Simulation summary

1. InGaSTe (Ima2), 4.5 GPa: HISS+SOC calculated bandgap 0.4 eV
2. K2PdHg2Cl8 (C2/m): HSE06 calculated bandgap 3.5 eV
3. Ge2N2O (Cmc21), uniaxially strained by -2% along [010]: mBJ calculated bandgap 4.6 eV
4. tetradymite-type Bi2Te2Se (R-3m): r²SCAN+D4 calculated bandgap 0.5 eV; vs expt.: band gap 0.3 eV (n-type)
5. Fe2V2O7 (C2/c): HSE06 (remark: doubtful) calculated bandgap 2.1 eV
6. TaNbPd6 (P-6m2), (11-20) biaxial strain, ε = -2%: HSEsol+SOC calculated bandgap 0.0 eV
7. WSe3 (P4/mbm): HSE06@PBE calculated bandgap 1.0 eV
8. Ta4Co5P5 (I-4), 4 GPa: HSE06 calculated bandgap 1.9 eV
9. Li2MgSn (F-43m): MS0 calculated bandgap 0.0 eV
10. LiCd2AlSe4 (I-4): r2SCAN calculated bandgap 2.2 eV
11. laitakarite (Bi4Se3) (R-3m): SCAN+rVV10 calculated bandgap 0.0 eV
12. SnH8 (I-4m2), 1 GPa: GW (G0W0 from HSE06) calculated bandgap 8.8 eV
13. AgCuTeO4 (I-4): r2SCAN calculated bandgap 0.0 eV
14. C6H4ClN3 (Fdd2): HSE06+D3(BJ) calculated bandgap 4.3 eV
15. Cu2CdSiS2Se2 (C2): PBEsol calculated bandgap 0.7 eV
16. cubic perovskite SrTaO3, (110) biaxial strain, ε = +3%: HSE06 calculated bandgap 0.0 eV
17. LaYAl2 (Amm2): HSE06 calculated bandgap 0.0 eV
18. Rb2KAs (P63/mmc): LAK calculated bandgap 0.4 eV
19. WO2 (I41/amd): LDA calculated bandgap 0.0 eV
20. ErSeBr (Pmmn): HSE06+D3(BJ) (remark: not the ground state) calculated bandgap 3.0 eV
21. C8O4Se2 (Pnnm): HSE06+D3 (remark: doubtful: it relaxed to a cell whose proportions differ from the given one's by over 8%) calculated bandgap 2.2 eV
22. SnSb2Te4 (R-3m), uniaxially strained by -1.5% along [1-100]: HSE06 calculated bandgap 0.5 eV
23. NiGaSe2 (P-4m2), 6 GPa: PBEsol calculated bandgap 0.0 eV
24. SrSbVO5 (P-1), (100) biaxial strain, ε = -3%: HSE06 calculated bandgap 3.3 eV